{"compound": "BaAu2Sn", "space_group": "R-3m", "method": "HSE06", "remark": "without LO-TO splitting", "top zone-centre optical mode [cm-1]": 130}
{"compound": "Zr4AuZn3", "space_group": "P4/mmm", "method": "HSEsol", "D(E) averaged from about 0.2 eV below to about 0.2 eV above EF [states/eV per atom]": 0.461}
{"compound": "GaCuNi", "space_group": "No. 38", "method": "AM05", "formation energy from the elements [eV atom⁻¹]": -0.11}
{"compound": "Ti2LiAl3", "space_group": "Cmmm", "method": "HSE06", "remark": "doubtful: it includes the strain energy of another functional's geometry", "formation energy from the elements [eV atom⁻¹]": -0.35}
{"compound": "TiPb2Se2S2", "space_group": "No. 42", "method": "HISS", "electron band mass [m_e]": 0.27}
{"compound": "Zn4HgS5", "space_group": "No. 119", "method": "AM05", "formation energy from the elements [eV atom⁻¹]": -0.62}
{"compound": "AlGa2", "space_group": "No. 123", "method": "r2SCAN", "Fermi velocity averaged over the Fermi surface [10⁵ m/s]": 11.07, "unscreened plasma energy averaged over polarisation directions [eV]": 10.75, "ωp (basal plane) [eV]": 10.77, "Drude plasma energy ħω_p along the c axis [eV]": 10.71, "orientation-averaged ρλ product [10⁻¹⁶ Ω m²]": 6.245, "ρλ figure of merit for basal-plane transport [10⁻¹⁶ Ω m²]": 6.189}
{"compound": "Al2ScSi", "space_group": "No. 119", "method": "PBEsol", "D(E) averaged from about 0.2 eV below to about 0.2 eV above EF [states/eV per atom]": 0.343, "Fermi velocity averaged over the Fermi surface [10⁵ m/s]": 6.305, "Voigt–Reuss–Hill shear modulus [GPa]": 78.31, "Young's modulus (Voigt–Reuss–Hill average) [GPa]": 185.2, "elastic modulus C11 [GPa]": 171.2, "elastic modulus C12 [GPa]": 78.79}
{"compound": "Zr3S4Te2", "space_group": "No. 156", "method": "HSE06", "remark": "doubtful: it includes the strain energy of another functional's geometry", "formation energy from the elements [eV atom⁻¹]": -1.50}
{"compound": "BiSI", "space_group": "C2/m", "method": "rev-vdW-DF2", "lowest zone-center optical phonon frequency (negative if imaginary) [cm-1]": 37.82}
{"compound": "Ga2ZrGe", "space_group": "No. 123", "method": "HSE06", "K0 [GPa]": 104}
{"compound": "Ge2AlTaO6", "space_group": "No. 25", "method": "HSE06", "atomic volume [Å³ per atom]": 11.8}
{"compound": "Al2ZnSc3", "space_group": "No. 123", "method": "PBEsol", "atomic volume [Å³ per atom]": 18.5}
{"compound": "AlIn3P2As2", "space_group": "No. 156", "system": "-3% uniaxial strain parallel to [1-100]", "method": "HSE06", "atomic volume [Å³ per atom]": 25.3}
{"compound": "AlBa2O3Br", "space_group": "No. 129", "method": "PBEsol", "elastic modulus C13 [GPa]": 17.55, "elastic modulus C33 [GPa]": 23.34, "elastic modulus C44 [GPa]": 18.85, "polycrystalline Poisson's ratio ν (Hill average)": 0.200, "longitudinal sound velocity vl (polycrystalline) [km/s]": 3.610, "transverse wave speed cT in a polycrystalline solid [km/s]": 2.210}
{"compound": "Pt4AlTa", "space_group": "No. 216", "method": "MACE-MPA-0 (machine-learned potential)", "atomic volume [Å³ per atom]": 16.5}
{"compound": "ScSbO4", "space_group": "No. 65", "system": "-1.6% uniaxial strain parallel to [010]", "method": "PBEsol", "lowest zone-center optical phonon frequency (negative if imaginary) [cm-1]": 107.2, "directionally averaged lattice thermal conductivity κL at 300 K [W m-1 K-1]": 32.16, "lattice thermal conductivity (κxx + κyy + κzz)/3 at 300 K with one isotope per element [W m-1 K-1]": 32.34}
{"compound": "Cd4SSeTe2", "space_group": "No. 111", "system": "under +6.75% shear between [001] and [100]", "method": "PET-OMAD-S+D3(BJ) (machine-learned potential)", "lowest zone-center optical phonon frequency (negative if imaginary) [cm-1]": 30.21}
{"compound": "TaIrGe", "space_group": "F-43m", "system": "+2.4% biaxial strain in the (110) plane", "method": "DD-PBE0", "calculated minimum direct band gap [eV]": 1.613}
{"compound": "Ba2AgN", "space_group": "R3m", "method": "r2SCAN-L", "direction-averaged hole mass mh (harmonic mean) [m_e]": 0.821}
{"compound": "Sn2Zn4AuCuLa2", "space_group": "No. 38", "method": "PBEsol", "K0 [GPa]": 82}
{"compound": "Cd2RbBO3BrCl", "space_group": "No. 146", "method": "PBEsol", "atomic volume [Å³ per atom]": 25.8}
{"compound": "VScO3", "space_group": "No. 161", "method": "r2SCAN", "density ρ [g/cc]": 4.429, "average nearest-neighbor distance [Å]": 1.997, "a-axis lattice constant [Å]": 5.180, "cell length c [Å]": 13.93, "mean nearest-neighbour (NN) distance of vanadium for a coordination number of 6 [Å]": 2.027, "mean nearest-neighbour (NN) distance of scandium for a coordination number of 6 [Å]": 2.124}
{"compound": "MgZn2In2Se6", "space_group": "P1", "system": "+2% biaxial strain in the (100) plane", "method": "MACE-MPA-0 (machine-learned potential)", "remark": "without LO-TO splitting", "top zone-centre optical mode [cm-1]": 273}
{"compound": "GeSi7", "space_group": "No. 115", "system": "-3% uniaxial strain parallel to [001]", "method": "GFN1-xTB (tight binding)", "atomic volume [Å³ per atom]": 22.0}
{"compound": "NiPt2Zr", "space_group": "No. 123", "method": "r2SCAN", "D(E) averaged from about 0.2 eV below to about 0.2 eV above EF [states/eV per atom]": 0.252, "Fermi velocity averaged over the Fermi surface [10⁵ m/s]": 2.809}
{"compound": "Zn3MgS2Te2", "space_group": "No. 5", "system": "+0.8% uniaxial strain parallel to [100]", "method": "PBEsol", "calculated VBM–CBM gap [eV]": 1.64}
{"compound": "IrRuTiMg", "space_group": "No. 216", "system": "-1% (111) biaxial strain", "method": "HSE06", "D(E) averaged from about 0.2 eV below to about 0.2 eV above EF [states/eV per atom]": 0.482, "Fermi velocity averaged over the Fermi surface [10⁵ m/s]": 6.138, "E(ε) − E(0) [meV per atom]": 3.178, "mean in-plane stress (negative in compression) [GPa]": -3.536}
{"compound": "Hg2SeTe", "space_group": "No. 160", "system": "+3% (11-20) biaxial strain", "method": "r2SCAN", "remark": "without LO-TO splitting", "top zone-centre optical mode [cm-1]": 158}
{"compound": "PtMg2Sr", "space_group": "No. 160", "method": "PBEsol", "elastic modulus C13 [GPa]": 23.55, "elastic modulus C33 [GPa]": 47.54, "elastic modulus C44 [GPa]": 15.01, "unscreened plasma energy averaged over polarisation directions [eV]": 4.890, "ωp (basal plane) [eV]": 5.312, "Drude plasma energy ħω_p along the c axis [eV]": 3.912}
{"compound": "Ag2La4O", "space_group": "No. 139", "method": "PBEsol", "remark": "doubtful", "bulk resistivity at room temperature [micro-ohm cm]": 69.8}
{"compound": "ScVO4", "space_group": "Cmcm", "method": "PBEsol", "electron band mass [m_e]": 1.06}